Simulation summary

formula, symmetry, theory, result
Ni3RhSe4, P-43m, DFT-r2SCAN, average atomic basin volume of nickel from Bader analysis 12.3 Å3; average atomic basin volume of rhodium from Bader analysis 15.9 Å3; average atomic basin volume of selenium from Bader analysis 23.0 Å3
LaIr3AuB, P6/mmm, DFT-r2SCAN, reflectance trough wavelength 520 nm; R at the reflectance dip 44 %